Task: estimate the hybrid DFT (HSE06) result for Hf2Ta3Sb4 (Cm).
Answer: density of states within about 0.4 eV of the Fermi level 0.451 states/eV per atom

Q: What does r2SCAN+D3(BJ) give for PoHgSe2 (C2/m)?
A: The hole mass (harmonic mean over directions) is 0.549 m_e.

Q: What does DFT (r2SCAN) give for Sn-site Al in TiPt6Sn (P4/mmm) (1 in 4)?
A: The lattice constant a is 3.952 Å, the lattice constant c is 7.938 Å, the mean distance from the doped site to its 12 nearest neighbours is 2.796 Å and the change in volume per atom is -1.288 %.

Q: What does MACE-MPA-0 (machine-learned potential) give for Ta4WC5 (C2/m)?
A: The bulk modulus is 388 GPa.

Task: estimate the DFT (r2SCAN) result for TiZnGa (P6_3/mmc).
Answer: density of states within about 0.2 eV of the Fermi level 0.373 states/eV per atom

Q: What does r2SCAN+SOC give for neutral H in an interstitial position in Ag5Cu6Al (Cm) (36-atom cell)?
A: The density of states within about 0.4 eV of the Fermi level is 0.256 states/eV per atom.

Task: estimate the WC result for W substituting for Al (site 2 of 2) in D022 VAl3 (I4/mmm) (16.7% W).
Answer: density of states within about 0.4 eV of the Fermi level 0.684 states/eV per atom

Task: estimate the DFT (r2SCAN) result for a neutral Pt antisite on the Pd site in PtPdAgGa (P4mm) (32-atom cell).
Answer: mean outward shift of the defect site's first shell of neighbours 0.004 Å and largest shift of a host atom 0.042 Å

Task: estimate the DFT-PBEsol result for a neutral Zr vacancy in ZrCo4Au (F-43m) (24-atom cell).
Answer: density of states within about 0.4 eV of the Fermi level 1.281 states/eV per atom, spin polarisation near the Fermi level -70.94 %, net spin moment of the cell 22.56 μB and largest spin moment on one atom 1.565 μB

Q: What does r2SCAN+SOC give for a (101)-oriented surface of Y5AgIn4 (P4/mmm) (10.5 Å film)?
A: The surface energy is 1.3 J/m².

Q: What does rVV10+SOC give for a 2D sheet of neptunium triiodide (NpI3) (Cmcm) (1 layer)?
A: The largest spin moment on one atom is 3.711 μB and the largest orbital moment on one atom, in size is 3.068 μB.

Task: estimate the hybrid DFT (HSE06) result for a (110) slab of Pb3S2I2 (about 12 Å thick (on the ordered crystal's own axes), with Sn for the outermost Pb).
Answer: ionization potential 6.0 eV